Calculated properties

isolated Pb atom on 2×1-reconstructed Si(100) with each dimer atom capped by one H / r²SCAN+rVV10 / d(ad–Si), shortest, most stable site 2.70 Å / perpendicular height over the clean surface's highest atom, in the most favorable site 0.54 Å / atoms-in-molecules (AIM) charge at the lowest-energy site 0.38 e / adatom spin moment magnitude (Hirshfeld) at the preferred adsorption site 0.00 μ_B